Simulation summary

With r2SCAN molecular dynamics, we obtain for one impact of a neutral 25 eV H atom on bare Cu(111) surface (θ = 0° from the surface normal, impact parameters b_1 = 0.71 Å and b_2 = 1.90 Å (both top-layer Cu), T_slab = 0 K, depth = 0 at the topmost host atom, negative above) (remark: the total energy wasn't well conserved; one trajectory, not a mean; leaves out the loss to the electrons, which may be larger) a gain in potential energy (at 5.7 fs) of -0.90 eV, a gain in potential energy (at 6.6 fs) of -0.48 eV, a gain in potential energy (at 12 fs) of -0.85 eV, a gain in potential energy (at 16.8 fs) of 5.61 eV, a gain in potential energy (at 21.7 fs) of 4.63 eV and a gain in potential energy (at 23.5 fs) of 10.07 eV.
Calculations on one impact of a neutral 5 eV Cl atom on Cl-passivated 2×1 Si(100) surface with each dimer atom capped by a single Cl (incident along the normal, aimed at a point 0.1 Å from the highest Si atom, on a line that passes 0.75 Å from Cl 1.9 Å above the top and 0.10 Å from Si at the top, slab at 0 K, depths below the host's highest atom, negative above it) with r2SCAN molecular dynamics (remark: one trajectory, not a mean) yield a gain in potential energy (at 88.4 fs) of 1.14 eV, a gain in potential energy (at 129.9 fs) of 3.27 eV, a gain in potential energy (at 171.9 fs) of 3.23 eV, a gain in potential energy (at 213.7 fs) of 1.46 eV, a gain in potential energy (at 285.3 fs) of 1.57 eV and a gain in potential energy (at 324.3 fs) of 2.05 eV.
Calculations on one impact of a neutral 6.8 eV Xe atom on bare Pt(111) surface (30° off-normal incidence, aimed along a line 1.38 Å from one top-layer Pt atom and 1.69 Å from another, substrate temperature 0 K, depths relative to the highest substrate atom, negative above it) with r2SCAN molecular dynamics (remark: one trajectory, not a mean) yield a gain in potential energy (at 1.3 fs) of -0.06 eV, a gain in potential energy (at 24 fs) of -0.10 eV, a gain in potential energy (at 44.4 fs) of -0.09 eV, a gain in potential energy (at 65 fs) of 0.20 eV, a gain in potential energy (at 86.4 fs) of 1.32 eV and a gain in potential energy (at 112.7 fs) of 3.85 eV.
With r2SCAN molecular dynamics, we obtain for one impact of a neutral 50 eV Ar atom on surface-fluorinated monoclinic HfO₂(-111) (F areal density 18.3 nm⁻²) (normal impact, in-plane distance from the aim point 1.14 Å for F (height 1.0 Å) and 1.30 Å for Hf (depth 0.5 Å), sample at 0 K, depths referenced to the topmost host atom, negative outward) (remark: one trajectory, not a mean) a gain in potential energy (at 27.4 fs) of 21.88 eV, a gain in potential energy (at 28.3 fs) of 22.55 eV, a gain in potential energy (at 45.5 fs) of 26.53 eV, a gain in potential energy (at 114.2 fs) of 28.41 eV, a gain in potential energy (at 239.1 fs) of 25.34 eV and a gain in potential energy (at 323.1 fs) of 20.45 eV.
Calculations on the recoil ejection of H from the surface of α-cristobalite SiO2(101) with 4.9 OCH3 per nm² (outermost H atom with 1 H-C bond to the surface, 4.96 eV recoil along the outward surface normal, 1.63 nm² cell, 0 K, single trajectory) with r2SCAN molecular dynamics yield a gain in potential energy (at 1.88 fs) of 1.80 eV, a gain in potential energy (at 4.51 fs) of 3.62 eV, a gain in potential energy (at 8.66 fs) of 4.13 eV, a gain in potential energy (at 14.52 fs) of 4.27 eV and a gain in potential energy (at 21.93 fs) of 4.43 eV.
With r2SCAN molecular dynamics, we obtain for one impact of a neutral 8 eV He atom on bare W(100) surface (incidence ⊥ surface, top-layer W 0.70 Å off the incident axis, another W 1.57 Å off it at depth 1.5 Å, slab T = 0 K, depth from the top host atom (+ below, − above)) (remark: one trajectory, not a mean) a gain in potential energy (at 19.9 fs) of 1.22 eV, a gain in potential energy (at 23.6 fs) of 0.97 eV, a gain in potential energy (at 30.6 fs) of 0.39 eV, a gain in potential energy (at 37.5 fs) of 0.26 eV, a gain in potential energy (at 44.3 fs) of 0.21 eV and a gain in potential energy (at 51.1 fs) of 0.22 eV.
With r2SCAN molecular dynamics, we obtain for the recoil ejection of Mo from the surface of molybdenum (110) (clean starting surface, added hydrogen coverage 3.6 nm⁻²) (kick along the outward normal to the Mo atom, which has 10 Mo-Mo and 1 Mo-H bonds to the surface and lies 1.07 Å below the highest atom, 0.84 nm² cell at 0 K, one trajectory after a recoil of 8.206 eV) a gain in potential energy (at 134.99 fs) of 7.01 eV, a gain in potential energy (at 172.39 fs) of 7.20 eV and a gain in potential energy (at 216.39 fs) of 7.38 eV.
Calculations on one impact of a neutral 5 eV Ar atom on (0001) face of graphite (45° off-normal incidence, aimed along a line 1.47 Å from one top-layer C atom and 0.92 Å from another, substrate temperature 0 K, depths relative to the highest substrate atom, negative above it) with r2SCAN molecular dynamics (remark: the total energy wasn't well conserved; one trajectory, not a mean) yield a gain in potential energy (at 1.3 fs) of -0.03 eV, a gain in potential energy (at 15.6 fs) of 0.05 eV, a gain in potential energy (at 28.6 fs) of 0.47 eV, a gain in potential energy (at 44.2 fs) of 1.65 eV, a gain in potential energy (at 49.4 fs) of 1.86 eV and a gain in potential energy (at 62.4 fs) of 1.76 eV.
With r2SCAN molecular dynamics, we obtain for the recoil ejection of H from the surface of Si0.5Ge0.5(100)-(2×1), with one H on each dimer atom, then modified (added HF: 0.8 per nm²) (kick along the outward normal to the H atom, which has 1 H-Ge bond to the surface and is outermost, 1.22 nm² cell at 0 K, one trajectory after a recoil of 3.333 eV) a gain in potential energy (at 2.26 fs) of 1.04 eV, a gain in potential energy (at 5.26 fs) of 2.29 eV, a gain in potential energy (at 9.73 fs) of 2.82 eV and a gain in potential energy (at 16.03 fs) of 3.04 eV.
Calculations on one impact of a neutral 25 eV Ar atom on Si₃N₄ (amorphous, rearranged, with NH₂ and NH) (normally incident, aimed 1.12 Å from N at depth 4.2 Å and 0.41 Å from Si at depth 5.2 Å, substrate temperature 0 K, depths relative to the highest substrate atom, negative above it) with r2SCAN molecular dynamics (remark: the total energy wasn't well conserved; one trajectory, not a mean; a learned potential made the glass) yield a gain in potential energy (at 37.5 fs) of 6.22 eV, a gain in potential energy (at 41.9 fs) of 8.37 eV, a gain in potential energy (at 71.9 fs) of 13.81 eV, a gain in potential energy (at 127.4 fs) of 10.29 eV, a gain in potential energy (at 184.4 fs) of 9.20 eV and a gain in potential energy (at 233.9 fs) of 5.99 eV.
With r2SCAN molecular dynamics, we obtain for the recoil ejection of N from the surface of adsorbate-free TiN(100) (outermost N atom with 5 N-Ti bonds to the surface, 9.635 eV recoil along the outward surface normal, 0.71 nm² cell, 0 K, single trajectory) a gain in potential energy (at 4.76 fs) of 0.97 eV, a gain in potential energy (at 9.96 fs) of 2.94 eV, a gain in potential energy (at 14.99 fs) of 4.79 eV, a gain in potential energy (at 22.7 fs) of 6.79 eV, a gain in potential energy (at 33.5 fs) of 8.10 eV and a gain in potential energy (at 45.77 fs) of 8.42 eV.